| crystal | symmetry | system | functional | result |
|---|---|---|---|---|
| Au$_{4}$ScCa$_{3}$ | P4/mmm | - | DFT (PBEsol) | density of states within about 0.4 eV of the Fermi level 0.593 states/eV per atom |
| Zn$_{5}$CdSeTe$_{5}$ | Cm | neutral interstitial Se ($\mathrm{Se_{i}}$), 36-atom supercell | DFT (PBEsol) | largest shift of a host atom 1.221 Å |